Computed values

Calculations on C on Si's site next to Cl on C's site in 4H-SiC (P63mc) (4H polytype, charge 0, Cs symmetry) with HSE06 at r2SCAN's lattice yield an interatomic distance d_C–C from the defect C, averaged over 3 adjacent C atoms of 1.607 Å.